Computed values

CsCl-type LiHg in Pm-3m | MACE-MPA-0 (machine-learned potential) | bulk modulus B: 29 GPa
Ag2BiGaO4 in P-3m1 | MACE-MPA-0 (machine-learned potential) | bulk modulus B: 96 GPa
Mn2FeSb in F-43m | MACE-MPA-0 (machine-learned potential) | bulk modulus B: 121 GPa
Hf4CNS2 in P-31m | MACE-MPA-0 (machine-learned potential) | bulk modulus B: 172 GPa